When RbPSeS2 (space group Immm) is calculated with r2SCAN+rVV10 (remark: without LO-TO splitting), the maximum zone-center phonon frequency (no LO-TO splitting) is 655 1/cm.
We ran DFT (r2SCAN) on Yb2IrIn8 (space group P4/mmm) (remark: without LO-TO splitting) and found that its maximum zone-center phonon frequency (no LO-TO splitting) is 176 1/cm.
When Cr2VS4 (space group Cm) is calculated with DFT (r2SCAN) (remark: without LO-TO splitting), the maximum zone-center phonon frequency (no LO-TO splitting) is 376 1/cm.
When RbK2Gd(PO4)2 (space group P-3m1) is calculated with DFT (r2SCAN) (remark: has imaginary modes; without LO-TO splitting), the maximum zone-center phonon frequency (no LO-TO splitting) is 1176 1/cm.